According to r²SCAN, CoHf$_2$P (space group P2$_1$/m) has a G of 95 GPa and a Young's modulus of 242 GPa.

According to LDA, Sn$_2$CuCoSc$_2$ (space group P3m1) has a G of 50 GPa and a Young's modulus of 130 GPa.

According to r²SCAN, Bi$_2$TeS$_2$ (space group R3m) has a G of 15 GPa and a Young's modulus of 37 GPa.

According to r²SCAN, Mn$_2$CsP$_2$ (space group I4/mmm) has a G of 23 GPa and a Young's modulus of 56 GPa.

At the r²SCAN level, MgCo4B4 (space group P42/nmc) shows a G of 101 GPa and a Young's modulus of 266 GPa.

According to r2SCAN+rVV10, Mg3CdS4 (space group Pm-3m) has a G of 52 GPa and a Young's modulus of 129 GPa.

According to r²SCAN, Al$_{14}$Ca$_{11}$O$_{32}$ (space group C2) has a G of 51 GPa and a Young's modulus of 130 GPa.

According to r2SCAN+rVV10, InSb (space group P4/nmm) has a G of 17 GPa and a Young's modulus of 43 GPa. In the lab, InSb (F-43m) shows a shear modulus of 23 GPa (isotropic average). In the lab, InSb (zincblende, F-43m) shows a Young's modulus of 61.9 GPa (isotropic polycrystal average).